Crystal & Space group & System & Method & Remark & Energy of formation [eV] \\
\hline
monoclinic La₅P₄Sb & No. 12 & neutral P monovacancy (V(P)) (site 1 of 2), 30-atom cell, from the pure elements & r2SCAN & - & 3.49 \\
Ti3Ta2NbRu6 & P4mm & neutral Ru-on-Ti antisite (site 3 of 3), 24-atom cell, from the pure elements & N12 & - & 2.11 \\
Mn2RhSe4 & P1 & neutral Mn vacancy (6-fold site), 35-atom cell, from the pure elements & r2SCAN & - & 1.51 \\
monoclinic Ca₃Pd₈Au & No. 8 & neutral Pd monovacancy (V(Pd)) (site 1 of 4), 36-atom cell, from the pure elements & HSE06 & doubtful: it includes the strain energy of another functional's geometry & 1.14 \\
orthorhombic Y₂Sc₄InN₇ & No. 44 & neutral N monovacancy (V(N)) (site 2 of 7), 28-atom cell, from the pure elements & HSE06 & doubtful: it includes the strain energy of another functional's geometry & 2.56 \\
tetragonal Sr₂Rh₄Sn₃Sb & No. 115 & neutral Rh monovacancy (V(Rh)) (site 1 of 3), 30-atom cell, from the pure elements & r2SCAN+SOC & doubtful: it includes the strain energy of another functional's geometry & 0.99 \\
tetragonal Ca₂ZnGa₄Al₃ & No. 115 & neutral Ga monovacancy (V(Ga)) (site 3 of 3), 30-atom cell, from the pure elements & r2SCAN+D3(BJ)-ATM & doubtful: it includes the strain energy of another functional's geometry & 1.70 \\
orthorhombic Al₄PAsSb₂ & No. 38 & neutral As monovacancy (V(As)), 48-atom cell, from the pure elements & LDA & doubtful: it includes the strain energy of another functional's geometry & 3.82 \\
In5Al & Cmmm & neutral Al vacancy, 36-atom cell, Al-rich & PET-MAD-S 1.6 (machine-learned potential) & - & -0.37 \\
rhombohedral yttrium scandate (YScO₃) & No. 148 & neutral interstitial F atom (Fᵢ), 40-atom cell, from the pure elements & PBEsol & - & -0.66 \\
monoclinic Pb₆SnSSe₆ & No. 8 & neutral Pb monovacancy (V(Pb)) (site 3 of 6), 42-atom cell, from the pure elements & r2SCAN & - & 2.01 \\
orthorhombic Rh₃Ni & No. 47 & neutral Ni antisite on the Rh site (Ni(Rh)) (next to 2 Ni and 10 Rh), 32-atom cell, Rh-rich & MACE-MPA-0 (machine-learned potential) & doubtful: the cells may differ in a second way, such as a distortion that only some of them made, so their differences needn't come from the stated change & 0.00 \\
tetragonal La₂Cu₄Ga₃Sn & No. 115 & neutral Sn antisite on the Ga site (Sn(Ga)) (4-fold site), 30-atom cell, from the pure elements & PBEsol & - & 0.04 \\
monoclinic Ta₄Nb₂TiC₇ & No. 8 & neutral Ta antisite on the Nb site (Ta(Nb)) (site 2 of 2), 42-atom cell, from the pure elements & r2SCAN+rVV10+SOC & doubtful: it includes the strain energy of another functional's geometry & -0.12 \\
In4Se3S & P-3m1 & neutral Se vacancy (site 1 of 3), 48-atom cell, from the pure elements & rVV10 & - & 2.05 \\
Ti2Cr2GaS8 & Imm2 & neutral Ti vacancy, 26-atom cell, from the pure elements & SCAN+rVV10 & doubtful: it includes the strain energy of another functional's geometry & 6.01 \\
SrAgAl6 & P4/mmm & neutral Sr vacancy, 32-atom cell, from the pure elements & PBEsol & - & 2.99 \\
tetragonal Sc₃RhGa₂ & No. 123 & neutral Sc antisite on the Rh site (Sc(Rh)), 24-atom cell, from the pure elements & r2SCAN+SOC & doubtful: it includes the strain energy of another functional's geometry & 3.01 \\
orthorhombic Zr₃WN₆ & No. 36 & neutral N monovacancy (V(N)) (site 3 of 4), 40-atom cell, from the pure elements & r2SCAN & doubtful: it includes the strain energy of another functional's geometry & 3.02 \\
TaNb6In & Pm-3 & neutral Nb-on-Ta antisite, 32-atom cell, from the pure elements & r2SCAN & - & 0.15 \\
TlAsTe2 & R3m & neutral As-on-Te antisite (site 1 of 2), 28-atom cell, from the pure elements & TM & doubtful: it includes the strain energy of another functional's geometry & 0.84 \\
cubic lutetium fluoride (LuF₃) & No. 221 & neutral F monovacancy (V(F)), 32-atom cell, Lu-rich & HSE06 & - & 1.19 \\
MgZn3Se3Te & P3m1 & neutral Te-on-Se antisite (next to 1 Mg and 3 Zn), 32-atom cell, from the pure elements & PET-MAD-S 1.6 (machine-learned potential) & - & 0.61 \\
tetragonal ZrRhAl₅ & No. 123 & neutral Rh self-interstitial (Rhᵢ), 28-atom cell, from the pure elements & LDA & doubtful: it includes the strain energy of another functional's geometry & -1.56 \\